First-principles data

cubic In2O3, Co dopant on an In site, indium site of point symmetry S6, charge-neutral, defect density 1e20 cm⁻³, 300 K, single-mode relaxation-time approximation; HSE06 (partly with r2SCAN force constants) + T-matrix and Boltzmann transport (remark: the same calculation in r2SCAN missed its lab check); phonon frequency (below which 50% of the heat is carried) 1.5 THz; phonon mean free path (below which 50% of the heat is carried) 120 nm
β-Si3N4 [P63/m], P on N's site, 6h N site, charge +1, 1 unpaired electron, no free-carrier scattering, 1e20 defects/cm³, 300 K, relaxation-time approximation; PBEsol (partly with r2SCAN force constants) + T-matrix and Boltzmann transport (remark: the same calculation in r2SCAN missed its lab check on dopants that give free carriers; the defect's scattering is probably a little low; leaves out scattering by the defect's spin or reorientation; this method makes the pure crystal's conductivity far too high; rough, as an atom is too loosely held to be harmonic); phonon frequency (below which 50% of the heat is carried) 4.4 THz; phonon mean free path (below which 50% of the heat is carried) 68 nm
GaAs, Cl dopant on an As site, charge q = 0, with off-site relaxation of Cl, n_def = 1×10²⁰ cm⁻³, T = 300 K, relaxation-time approx.; PBEsol (partly with r2SCAN force constants) + T-matrix and Boltzmann transport (remark: the same calculation in r2SCAN missed its lab check; rough, as an atom is too loosely held to be harmonic); phonon frequency (below which 50% of the heat is carried) 1.7 THz; phonon mean free path (below which 50% of the heat is carried) 46 nm
zinc-blende SiC, Pt dopant on a C site, BTE-RTA, T = 300 K, q = +2, n_def = 1e20 cm⁻³, carrier-phonon scattering not included; PBEsol (partly with r2SCAN force constants) + T-matrix and Boltzmann transport (remark: the same calculation in r2SCAN missed its lab check on dopants that give free carriers; the defect's scattering is probably a little low; from a small supercell, whose images affect the defect strongly); phonon frequency (below which 50% of the heat is carried) 5.7 THz; phonon mean free path (below which 50% of the heat is carried) 150 nm
monoclinic HfO2 [P21/c], C dopant on a Hf site, defect charge -4, off-center C resembling an interstitial next to a vacancy, scattering by free carriers excluded, 1e20 defects per cm³, at 300 K within the RTA; PBEsol (partly with r2SCAN force constants) + T-matrix and Boltzmann transport (remark: the same calculation in r2SCAN missed its lab check on dopants that give free carriers; the defect's scattering is probably a little low; the host's anharmonic force constants fit less well than usual); phonon frequency (below which 50% of the heat is carried) 2.0 THz; phonon mean free path (below which 50% of the heat is carried) 27 nm
ZnInGaO4 [R3m], B on Ga's site, ordered model, charge +2, B relaxed off the site, no free-carrier scattering, 1e20 defects/cm³, 300 K, relaxation-time approximation; PBEsol (partly with r2SCAN force constants) + T-matrix and Boltzmann transport (remark: the same calculation in r2SCAN missed its lab check on dopants that give free carriers; the defect's scattering is probably a little low; the real, disordered material conducts heat much less well); phonon frequency (below which 50% of the heat is carried) 1.3 THz; phonon mean free path (below which 50% of the heat is carried) 220 nm
GaN, As dopant on a Ga site, charge state 0, defect concentration 1×10²⁰ cm⁻³, T = 300 K, within the RTA; PBEsol (partly with r2SCAN force constants) + T-matrix and Boltzmann transport (remark: the same calculation in r2SCAN missed its lab check); phonon frequency (below which 50% of the heat is carried) 2.0 THz; phonon mean free path (below which 50% of the heat is carried) 690 nm
ZnO, F interstitial defect, BTE-RTA, T = 300 K, q = -1, n_def = 1e20 cm⁻³, carrier-phonon scattering not included; r2SCAN + T-matrix and Boltzmann transport (remark: this method missed its lab check on dopants that give free carriers; the defect's scattering is probably a little low); phonon frequency (below which 50% of the heat is carried) 2.0 THz; phonon mean free path (below which 50% of the heat is carried) 120 nm
AlN, Mn dopant on an Al site, RTA at 300 K, 1×10^20 uncharged defects per cm³, each with 4 unpaired electrons; HSE06 (partly with r2SCAN force constants) + T-matrix and Boltzmann transport (remark: the same calculation in r2SCAN missed its lab check; leaves out scattering by the defect's spin or reorientation); phonon frequency (below which 50% of the heat is carried) 3.4 THz; phonon mean free path (below which 50% of the heat is carried) 270 nm
zinc-blende Ge0.5Si0.5 [F-43m], Sb dopant on a Ge site, single-mode RTA at T = 300 K, ordered approximant, net defect charge +1 e, 1×10²⁶ defects/m³, e-ph scattering omitted; r2SCAN + T-matrix and Boltzmann transport (remark: this method missed its lab check on dopants that give free carriers; the real, disordered material conducts heat much less well); phonon frequency (below which 50% of the heat is carried) 1.7 THz; phonon mean free path (below which 50% of the heat is carried) 880 nm
zinc-blende BP [F-43m], interstitial Si, charge +2, no free-carrier scattering, 1e20 defects/cm³, 300 K, relaxation-time approximation; r2SCAN + T-matrix and Boltzmann transport (remark: this method missed its lab check on dopants that give free carriers); phonon frequency (below which 50% of the heat is carried) 3.3 THz; phonon mean free path (below which 50% of the heat is carried) 1100 nm
Si, substitutional Co atom, BTE-RTA, T = 300 K, q = +1, n_def = 1e20 cm⁻³, carrier-phonon scattering not included; r2SCAN + T-matrix and Boltzmann transport (remark: this method missed its lab check on dopants that give free carriers); phonon frequency (below which 50% of the heat is carried) 1.7 THz; phonon mean free path (below which 50% of the heat is carried) 1300 nm
InN, As dopant on an In site, BTE-RTA, T = 300 K, q = +2, n_def = 1e20 cm⁻³, carrier-phonon scattering not included; PBEsol (partly with r2SCAN force constants) + T-matrix and Boltzmann transport (remark: the same calculation in r2SCAN missed its lab check on dopants that give free carriers; the defect's scattering is probably a little low; the host's gap nearly or wholly closes in this functional); phonon frequency (below which 50% of the heat is carried) 1.6 THz; phonon mean free path (below which 50% of the heat is carried) 430 nm
β-Ga2O3, Ta dopant on a Ga site, octahedrally coordinated Ga site, charge state +2, 1×10²⁰ defects per cm³, relaxation time approximation at 300 K, excluding scattering by free carriers; r2SCAN + T-matrix and Boltzmann transport (remark: this method missed its lab check on dopants that give free carriers; the defect's scattering is probably a little low); phonon frequency (below which 50% of the heat is carried) 1.9 THz; phonon mean free path (below which 50% of the heat is carried) 65 nm
C [Fd-3m], substitutional Ga atom, BTE-RTA, T = 300 K, q = -1, n_def = 1e20 cm⁻³, carrier-phonon scattering not included; r2SCAN + T-matrix and Boltzmann transport (remark: this method missed its lab check on dopants that give free carriers); phonon frequency (below which 50% of the heat is carried) 6.5 THz; phonon mean free path (below which 50% of the heat is carried) 220 nm
c-BN, P dopant on a B site, BTE-RTA, T = 300 K, q = +2, n_def = 1e20 cm⁻³, carrier-phonon scattering not included; HSE06 (partly with r2SCAN force constants) + T-matrix and Boltzmann transport (remark: the same calculation in r2SCAN missed its lab check on dopants that give free carriers; the defect's scattering is probably a little low); phonon frequency (below which 50% of the heat is carried) 7.4 THz; phonon mean free path (below which 50% of the heat is carried) 450 nm